Simulation summary

the aqueous cleavage of the Al-N bond of [Al(OH)3-NH2]⁻ (a cluster model of AlN in an alkali) by acid hydrolysis with H3O⁺ (3 further explicit waters, etchant at 1 mol/L, hydrolysis) was studied in ωB97M-V/SMD//B3LYP-D4 (remark: this method missed its lab check; includes the metal's uptake of water; the metal may hold too few waters), where its electronic energy of the reactant complex relative to the isolated reactants equals -191.1 kJ mol⁻¹, its electronic energy of the Al–N bond-breaking TS with respect to the isolated reactants equals -145.7 kJ mol⁻¹ and its E_elec(PC) rel. to isolated reactants equals -196.3 kJ mol⁻¹.
Y/Ta co-substituted ZrO2 (monoclinic, P21/c) with cation fractions of 3.12% and 3.12%, respectively (cell and ions relaxed to zero stress, single Zr30YTaO64 SQS cell) was studied in HSE, where its mean strain-clamped static permittivity, electronic plus ionic equals 19.4, its lowest principal clamped static permittivity ε^S equals 16.3, its middle principal static relative permittivity at fixed strain equals 20.1 and its ε_max^S (static, largest principal value) equals 21.9.
The reaction Ge2H6(g) → Ge2H5* + H* (dissociative adsorption) at two neighbouring top atoms (bare Si and bare Si) on Si(111) surface with all other surface sites capped by H (periodic surface cell, 1.15 nm²) was studied in r²SCAN+rVV10, where its ΔZPE‡ (transition state minus adsorbed state) equals -0.03 eV, its difference in zero-point energy between the transition state and the separated reactants equals -0.03 eV, its zero-point vibrational energy (ZPVE) correction to the adsorption energy of the reactant before it reacts equals 0.00 eV and its zero-point energy correction to the reaction energy from the separated reactants to the product equals 0.04 eV.
H on F's site in α-AlF3 [R-3c] (in the growth that favours it most, with chemical potentials relative to the elements of -0.71 eV for H and -5.17 eV for F) was studied in r²SCAN with HSE06 band edges (remark: not checked against measurements), where its defect formation energy of the +2 charge state for E_F at the valence band edge equals -7.86 eV, its defect formation energy of the 0 charge state for E_F at the valence band edge equals 0.79 eV and its defect formation energy at mid-gap equals 0.79 eV.